Compound  Space group  Case  Method  Remark  Result
MoP  P-6m2  free-standing 0.8 nm thick (0001) film, 5 atomic layers, both faces P-terminated, 300 K, current along [1-100]  r²SCAN  not checked against measurements  ballistic conductance per unit width G/W 8.18 G₀/nm; specific ballistic conductance Gb/A 0.798 ×10¹⁵ S/m²; ratio of ballistic conductance per cross-sectional area to that of the bulk 1.34; relative conductivity σ/σ_bulk (constant-τ approximation, same τ for both) 0.598
amorphous InGaZnO_x (In/Ga/Zn molar ratio 2/1/1)  -  Ga atom (neighbours O at 1.83, 1.87 and 1.89 Å; H at 1.60 Å; nearest metal Ga at 3.14 Å; 1.6 Å from the defect) at interstitial H (charge -1; as H on metal; nearest metals Ga at 1.6 Å, In at 2.1 Å, Ga at 2.9 Å, Ga at 3.3 Å and Ga at 3.7 Å)  LAK ΔSCF on r²SCAN geometries  not checked against measurements; a learned potential made the glass; usually not the lowest form at this charge; includes a lasting rearrangement of the glass; without the cell's charged background, about 0.2 eV higher per unit of positive charge  gallium 2p core-level binding energy minus its mean value in the film without defects -0.33 eV